Calculated properties

CHCN(ads) → CH(ads) + CN(ads) on mixed-terminated (Al/Ru) RuAl(110) was studied in rev-vdW-DF2 (remark: this method missed its lab check), where its forward barrier E_a,fwd, referenced to the adsorbed reactant equals 0.49 eV. the reaction MoO2Br2* → MoOBr2* + O* on Mo(321) precovered with 5.4 Si per nm² (1.11 nm² cell) was studied in r2SCAN+rVV10//rev-vdW-DF2 (remark: the same calculation in rev-vdW-DF2 missed its lab check on clean surfaces' barriers; it may split as it lands), where its forward barrier E_a,fwd, referenced to the adsorbed reactant equals 0.43 eV. Within optB88-vdW//rev-vdW-DF2, CH2C(O)O* → CHC(O)O* + H* on Ir(100) (remark: the same calculation in rev-vdW-DF2 missed its lab check) is found to have a forward barrier E_a,fwd, referenced to the adsorbed reactant of 0.58 eV. cleavage of hydrogen from surface-bound CH3CCH, with CH2CCH and H both staying adsorbed, on NiAl(100) terminated by aluminum was studied in RPBE//rev-vdW-DF2, where its forward barrier E_a,fwd, referenced to the adsorbed reactant equals 1.27 eV and its transition-state energy relative to the gas-phase reactant equals -0.88 eV.